We ran HSE06 + SOC on free carriers (electrons) in C₈H₈Cl₂N₄Zn [Ccce, #68] and found that its Seebeck coefficient at 900 K and a carrier concentration of 1e+18 cm⁻³ is -754 μV K⁻¹, its Seebeck coefficient at 900 K and a carrier concentration of 1e+19 cm⁻³ is -556 μV K⁻¹, its Seebeck coefficient at 900 K and a carrier concentration of 1e+20 cm⁻³ is -357 μV K⁻¹ and its Seebeck coefficient at 900 K and a carrier concentration of 1e+21 cm⁻³ is -160 μV K⁻¹.
When free carriers (electrons) in Nb₂FePdSn₂ [I-42d, #122] is calculated with r2SCAN + SOC (remark: The undoped crystal's own electrons and holes change the coefficient by 10 μV/K or more up to 10¹⁸ per cm³ at 600 K and up to 10¹⁹ at 900 K, and the second set's often at heavier doping and lower temperature too. Those values hang on the gap, and on giving electrons and holes the same relaxation time. HSE06 gives these bands a gap of 0.81 eV), the Seebeck coefficient at 900 K and a carrier concentration of 1e+18 cm⁻³ is -110 μV K⁻¹, the Seebeck coefficient at 900 K and a carrier concentration of 1e+19 cm⁻³ is -263 μV K⁻¹, the Seebeck coefficient at 900 K and a carrier concentration of 1e+20 cm⁻³ is -331 μV K⁻¹ and the Seebeck coefficient at 900 K and a carrier concentration of 1e+21 cm⁻³ is -156 μV K⁻¹.
We ran r2SCAN + SOC on holes in Bi(SO3)F [P21/m] and found that its Seebeck coefficient at 900 K and a carrier concentration of 1e+18 cm⁻³ is 779 μV K⁻¹, its Seebeck coefficient at 900 K and a carrier concentration of 1e+19 cm⁻³ is 581 μV K⁻¹, its Seebeck coefficient at 900 K and a carrier concentration of 1e+20 cm⁻³ is 382 μV K⁻¹ and its Seebeck coefficient at 900 K and a carrier concentration of 1e+21 cm⁻³ is 185 μV K⁻¹.
When hole-type charge carriers in C₄H₅ON₂I [P-1, #2] is calculated with r2SCAN + SOC, the Seebeck coefficient at 900 K and a carrier concentration of 1e+18 cm⁻³ is 752 μV K⁻¹, the Seebeck coefficient at 900 K and a carrier concentration of 1e+19 cm⁻³ is 554 μV K⁻¹, the Seebeck coefficient at 900 K and a carrier concentration of 1e+20 cm⁻³ is 356 μV K⁻¹ and the Seebeck coefficient at 900 K and a carrier concentration of 1e+21 cm⁻³ is 159 μV K⁻¹.
When free carriers (electrons) in BaSrBiSbO₆ [R3, #146] is calculated with r2SCAN + SOC, the Seebeck coefficient at 900 K and a carrier concentration of 1e+18 cm⁻³ is -666 μV K⁻¹, the Seebeck coefficient at 900 K and a carrier concentration of 1e+19 cm⁻³ is -469 μV K⁻¹, the Seebeck coefficient at 900 K and a carrier concentration of 1e+20 cm⁻³ is -277 μV K⁻¹ and the Seebeck coefficient at 900 K and a carrier concentration of 1e+21 cm⁻³ is -119 μV K⁻¹.
When electrons in HgZnTe2 [Pmn21] is calculated with HSE06 + SOC, the Seebeck coefficient at 900 K and a carrier concentration of 1e+18 cm⁻³ is -299 μV K⁻¹ and the Seebeck coefficient at 900 K and a carrier concentration of 1e+19 cm⁻³ is -138 μV K⁻¹.
When holes in Ga4AlSb5 [R3m] is calculated with r2SCAN + SOC (remark: The undoped crystal's own electrons and holes change the coefficient by 10 μV/K or more up to 10¹⁸ per cm³ at 600 K and up to 10¹⁹ at 900 K, and the second set's often at heavier doping and lower temperature too. Those values, of which some even have their sign reversed, hang on the gap, and on giving electrons and holes the same relaxation time. r2SCAN usually makes a gap too narrow. HSE06 gives these bands a gap of 0.76 eV), the Seebeck coefficient at 900 K and a carrier concentration of 1e+18 cm⁻³ is -70 μV K⁻¹, the Seebeck coefficient at 900 K and a carrier concentration of 1e+19 cm⁻³ is 308 μV K⁻¹ and the Seebeck coefficient at 900 K and a carrier concentration of 1e+20 cm⁻³ is 170 μV K⁻¹.
When free carriers (electrons) in Mg₈ZnN₆ [P6₃/mcm, #193] is calculated with r2SCAN + SOC, the Seebeck coefficient at 900 K and a carrier concentration of 1e+18 cm⁻³ is -431 μV K⁻¹, the Seebeck coefficient at 900 K and a carrier concentration of 1e+19 cm⁻³ is -239 μV K⁻¹ and the Seebeck coefficient at 900 K and a carrier concentration of 1e+20 cm⁻³ is -89 μV K⁻¹.
We ran HSE06 + SOC on holes in AlB2-type MgB2 [P6/mmm] and found that its Seebeck coefficient at 900 K and a carrier concentration of 1e+18 cm⁻³ is 8 μV K⁻¹, its Seebeck coefficient at 900 K and a carrier concentration of 1e+19 cm⁻³ is 8 μV K⁻¹, its Seebeck coefficient at 900 K and a carrier concentration of 1e+20 cm⁻³ is 8 μV K⁻¹ and its Seebeck coefficient at 900 K and a carrier concentration of 1e+21 cm⁻³ is 8 μV K⁻¹.
When free carriers (electrons) in LiMg(NH₃)₂(BH₄)₃ [P6₃/m, #176] is calculated with HSE06 + SOC, the Seebeck coefficient at 900 K and a carrier concentration of 1e+18 cm⁻³ is -658 μV K⁻¹, the Seebeck coefficient at 900 K and a carrier concentration of 1e+19 cm⁻³ is -460 μV K⁻¹, the Seebeck coefficient at 900 K and a carrier concentration of 1e+20 cm⁻³ is -271 μV K⁻¹ and the Seebeck coefficient at 900 K and a carrier concentration of 1e+21 cm⁻³ is -113 μV K⁻¹.
When hole-type charge carriers in rocksalt lead sulfide is calculated with r2SCAN + SOC (remark: The undoped crystal's own electrons and holes change the coefficient by 10 μV/K or more up to 10¹⁸ per cm³ at 300 K, up to 10¹⁹ at 600 K and up to 10¹⁹ at 900 K, and the second set's often at heavier doping and lower temperature too. Those values hang on the gap, and on giving electrons and holes the same relaxation time. r2SCAN usually makes a gap too narrow. HSE06 gives these bands a gap of 0.29 eV), the Seebeck coefficient at 900 K and a carrier concentration of 1e+18 cm⁻³ is 16 μV K⁻¹, the Seebeck coefficient at 900 K and a carrier concentration of 1e+19 cm⁻³ is 120 μV K⁻¹, the Seebeck coefficient at 900 K and a carrier concentration of 1e+20 cm⁻³ is 173 μV K⁻¹ and the Seebeck coefficient at 900 K and a carrier concentration of 1e+21 cm⁻³ is 113 μV K⁻¹.
We ran HSE06 + SOC on free carriers (electrons) in potassium hexafluorohafnate [C2/c, #15] and found that its Seebeck coefficient at 900 K and a carrier concentration of 1e+18 cm⁻³ is -787 μV K⁻¹, its Seebeck coefficient at 900 K and a carrier concentration of 1e+19 cm⁻³ is -589 μV K⁻¹, its Seebeck coefficient at 900 K and a carrier concentration of 1e+20 cm⁻³ is -390 μV K⁻¹ and its Seebeck coefficient at 900 K and a carrier concentration of 1e+21 cm⁻³ is -192 μV K⁻¹.
We ran r2SCAN + SOC on hole-type charge carriers in Ba₃Al₂P₄ [C2/c, #15] and found that its Seebeck coefficient at 900 K and a carrier concentration of 1e+18 cm⁻³ is 689 μV K⁻¹, its Seebeck coefficient at 900 K and a carrier concentration of 1e+19 cm⁻³ is 494 μV K⁻¹, its Seebeck coefficient at 900 K and a carrier concentration of 1e+20 cm⁻³ is 300 μV K⁻¹ and its Seebeck coefficient at 900 K and a carrier concentration of 1e+21 cm⁻³ is 133 μV K⁻¹.
When hole-type charge carriers in Ba₂CaO₃ [P-3m1, #164] is calculated with r2SCAN + SOC, the Seebeck coefficient at 900 K and a carrier concentration of 1e+18 cm⁻³ is 883 μV K⁻¹, the Seebeck coefficient at 900 K and a carrier concentration of 1e+19 cm⁻³ is 684 μV K⁻¹, the Seebeck coefficient at 900 K and a carrier concentration of 1e+20 cm⁻³ is 486 μV K⁻¹ and the Seebeck coefficient at 900 K and a carrier concentration of 1e+21 cm⁻³ is 290 μV K⁻¹.
We ran r2SCAN + SOC on free carriers (electrons) in La₄PdO₇ [C2/m, #12] (remark: The undoped crystal's own electrons and holes change the coefficient by 10 μV/K or more up to 10¹⁸ per cm³ at 600 K and up to 10¹⁹ at 900 K, and the second set's often at heavier doping and lower temperature too. Those values hang on the gap, and on giving electrons and holes the same relaxation time. r2SCAN usually makes a gap too narrow. HSE06 gives these bands a gap of 2.17 eV) and found that its Seebeck coefficient at 900 K and a carrier concentration of 1e+18 cm⁻³ is -348 μV K⁻¹, its Seebeck coefficient at 900 K and a carrier concentration of 1e+19 cm⁻³ is -401 μV K⁻¹, its Seebeck coefficient at 900 K and a carrier concentration of 1e+20 cm⁻³ is -266 μV K⁻¹ and its Seebeck coefficient at 900 K and a carrier concentration of 1e+21 cm⁻³ is -80 μV K⁻¹.
When free carriers (electrons) in SrIn₂Se₂S₂ [Cccm, #66] is calculated with HSE06 + SOC, the Seebeck coefficient at 900 K and a carrier concentration of 1e+18 cm⁻³ is -591 μV K⁻¹, the Seebeck coefficient at 900 K and a carrier concentration of 1e+19 cm⁻³ is -398 μV K⁻¹, the Seebeck coefficient at 900 K and a carrier concentration of 1e+20 cm⁻³ is -228 μV K⁻¹ and the Seebeck coefficient at 900 K and a carrier concentration of 1e+21 cm⁻³ is -90 μV K⁻¹.
When hole-type charge carriers in AgZn₂AlTe₄ [I-42m, #121] is calculated with HSE06 + SOC, the Seebeck coefficient at 900 K and a carrier concentration of 1e+18 cm⁻³ is 625 μV K⁻¹, the Seebeck coefficient at 900 K and a carrier concentration of 1e+19 cm⁻³ is 427 μV K⁻¹, the Seebeck coefficient at 900 K and a carrier concentration of 1e+20 cm⁻³ is 238 μV K⁻¹ and the Seebeck coefficient at 900 K and a carrier concentration of 1e+21 cm⁻³ is 94 μV K⁻¹.
When free carriers (electrons) in Lu₄Zr₃O₁₂ [P1, #1] is calculated with r2SCAN + SOC, the Seebeck coefficient at 900 K and a carrier concentration of 1e+18 cm⁻³ is -807 μV K⁻¹, the Seebeck coefficient at 900 K and a carrier concentration of 1e+19 cm⁻³ is -609 μV K⁻¹, the Seebeck coefficient at 900 K and a carrier concentration of 1e+20 cm⁻³ is -411 μV K⁻¹ and the Seebeck coefficient at 900 K and a carrier concentration of 1e+21 cm⁻³ is -214 μV K⁻¹.
We ran r2SCAN + SOC on electrons in Ag5BiSe4 [Immm] (remark: The undoped crystal's own electrons and holes change the coefficient by 10 μV/K or more up to 10¹⁹ per cm³ at 300 K, up to 10²⁰ at 600 K and up to 10²⁰ at 900 K, and the second set's often at heavier doping and lower temperature too. Those values hang on the gap, and on giving electrons and holes the same relaxation time. r2SCAN usually makes a gap too narrow. HSE06 gives these bands a gap of 0.43 eV) and found that its Seebeck coefficient at 900 K and a carrier concentration of 1e+18 cm⁻³ is -20 μV K⁻¹, its Seebeck coefficient at 900 K and a carrier concentration of 1e+19 cm⁻³ is -30 μV K⁻¹, its Seebeck coefficient at 900 K and a carrier concentration of 1e+20 cm⁻³ is -105 μV K⁻¹ and its Seebeck coefficient at 900 K and a carrier concentration of 1e+21 cm⁻³ is -89 μV K⁻¹.
We ran HSE06 + SOC on holes in SrGaSbO5 [C2/c] and found that its Seebeck coefficient at 900 K and a carrier concentration of 1e+18 cm⁻³ is 798 μV K⁻¹, its Seebeck coefficient at 900 K and a carrier concentration of 1e+19 cm⁻³ is 600 μV K⁻¹, its Seebeck coefficient at 900 K and a carrier concentration of 1e+20 cm⁻³ is 401 μV K⁻¹ and its Seebeck coefficient at 900 K and a carrier concentration of 1e+21 cm⁻³ is 201 μV K⁻¹.
We ran HSE06 + SOC on holes in Ca2PdF6 [Cmce] (remark: The holes are so heavy that they may hop rather than move in bands, which the calculation assumes) and found that its Seebeck coefficient at 900 K and a carrier concentration of 1e+18 cm⁻³ is 828 μV K⁻¹, its Seebeck coefficient at 900 K and a carrier concentration of 1e+19 cm⁻³ is 629 μV K⁻¹, its Seebeck coefficient at 900 K and a carrier concentration of 1e+20 cm⁻³ is 430 μV K⁻¹ and its Seebeck coefficient at 900 K and a carrier concentration of 1e+21 cm⁻³ is 227 μV K⁻¹.
We ran HSE06 + SOC on hole-type charge carriers in Na₆Be₈O₁₁ [P-1, #2] and found that its Seebeck coefficient at 900 K and a carrier concentration of 1e+18 cm⁻³ is 826 μV K⁻¹, its Seebeck coefficient at 900 K and a carrier concentration of 1e+19 cm⁻³ is 627 μV K⁻¹, its Seebeck coefficient at 900 K and a carrier concentration of 1e+20 cm⁻³ is 429 μV K⁻¹ and its Seebeck coefficient at 900 K and a carrier concentration of 1e+21 cm⁻³ is 230 μV K⁻¹.
We ran HSE06 + SOC on hole-type charge carriers in Sr₂Mg₃H₁₀ [C2/m, #12] and found that its Seebeck coefficient at 900 K and a carrier concentration of 1e+18 cm⁻³ is 726 μV K⁻¹, its Seebeck coefficient at 900 K and a carrier concentration of 1e+19 cm⁻³ is 528 μV K⁻¹, its Seebeck coefficient at 900 K and a carrier concentration of 1e+20 cm⁻³ is 331 μV K⁻¹ and its Seebeck coefficient at 900 K and a carrier concentration of 1e+21 cm⁻³ is 144 μV K⁻¹.
We ran HSE06 + SOC on holes in Ga7AlSb8 [F-43m] and found that its Seebeck coefficient at 900 K and a carrier concentration of 1e+18 cm⁻³ is 456 μV K⁻¹, its Seebeck coefficient at 900 K and a carrier concentration of 1e+19 cm⁻³ is 356 μV K⁻¹ and its Seebeck coefficient at 900 K and a carrier concentration of 1e+20 cm⁻³ is 179 μV K⁻¹.
We ran HSE06 + SOC on hole-type charge carriers in Sr₂LaNbO₆ [P2₁/c, #14] (remark: The holes are so heavy that they may hop rather than move in bands, which the calculation assumes) and found that its Seebeck coefficient at 900 K and a carrier concentration of 1e+18 cm⁻³ is 850 μV K⁻¹, its Seebeck coefficient at 900 K and a carrier concentration of 1e+19 cm⁻³ is 652 μV K⁻¹, its Seebeck coefficient at 900 K and a carrier concentration of 1e+20 cm⁻³ is 453 μV K⁻¹ and its Seebeck coefficient at 900 K and a carrier concentration of 1e+21 cm⁻³ is 254 μV K⁻¹.
When electrons in Cs2KAl3F12 [R-3m] is calculated with r2SCAN + SOC, the Seebeck coefficient at 900 K and a carrier concentration of 1e+18 cm⁻³ is -546 μV K⁻¹, the Seebeck coefficient at 900 K and a carrier concentration of 1e+19 cm⁻³ is -350 μV K⁻¹ and the Seebeck coefficient at 900 K and a carrier concentration of 1e+20 cm⁻³ is -165 μV K⁻¹.
We ran HSE06 + SOC on free carriers (electrons) in K₂Mg(NH₂)₄ [P2₁/c, #14] and found that its Seebeck coefficient at 900 K and a carrier concentration of 1e+18 cm⁻³ is -539 μV K⁻¹, its Seebeck coefficient at 900 K and a carrier concentration of 1e+19 cm⁻³ is -342 μV K⁻¹ and its Seebeck coefficient at 900 K and a carrier concentration of 1e+20 cm⁻³ is -159 μV K⁻¹.
We ran HSE06 + SOC on free carriers (electrons) in calcium hexafluorosilicate [Fm-3m, #225] and found that its Seebeck coefficient at 900 K and a carrier concentration of 1e+18 cm⁻³ is -576 μV K⁻¹, its Seebeck coefficient at 900 K and a carrier concentration of 1e+19 cm⁻³ is -379 μV K⁻¹ and its Seebeck coefficient at 900 K and a carrier concentration of 1e+20 cm⁻³ is -190 μV K⁻¹.
When free carriers (electrons) in K₂AgP [Cmcm, #63] is calculated with r2SCAN + SOC, the Seebeck coefficient at 900 K and a carrier concentration of 1e+18 cm⁻³ is -561 μV K⁻¹, the Seebeck coefficient at 900 K and a carrier concentration of 1e+19 cm⁻³ is -365 μV K⁻¹, the Seebeck coefficient at 900 K and a carrier concentration of 1e+20 cm⁻³ is -185 μV K⁻¹ and the Seebeck coefficient at 900 K and a carrier concentration of 1e+21 cm⁻³ is -86 μV K⁻¹.
We ran r2SCAN + SOC on holes in MgAl2Te4 [I-4] and found that its Seebeck coefficient at 900 K and a carrier concentration of 1e+18 cm⁻³ is 707 μV K⁻¹, its Seebeck coefficient at 900 K and a carrier concentration of 1e+19 cm⁻³ is 508 μV K⁻¹, its Seebeck coefficient at 900 K and a carrier concentration of 1e+20 cm⁻³ is 313 μV K⁻¹ and its Seebeck coefficient at 900 K and a carrier concentration of 1e+21 cm⁻³ is 137 μV K⁻¹.
We ran r2SCAN + SOC on electrons in Li2PdF6 [P42/mnm] and found that its Seebeck coefficient at 900 K and a carrier concentration of 1e+18 cm⁻³ is -857 μV K⁻¹, its Seebeck coefficient at 900 K and a carrier concentration of 1e+19 cm⁻³ is -658 μV K⁻¹, its Seebeck coefficient at 900 K and a carrier concentration of 1e+20 cm⁻³ is -460 μV K⁻¹ and its Seebeck coefficient at 900 K and a carrier concentration of 1e+21 cm⁻³ is -260 μV K⁻¹.
When electrons in CsMgAsO4·6H2O [F-43m] is calculated with HSE06 + SOC, the Seebeck coefficient at 900 K and a carrier concentration of 1e+18 cm⁻³ is -548 μV K⁻¹, the Seebeck coefficient at 900 K and a carrier concentration of 1e+19 cm⁻³ is -351 μV K⁻¹ and the Seebeck coefficient at 900 K and a carrier concentration of 1e+20 cm⁻³ is -167 μV K⁻¹.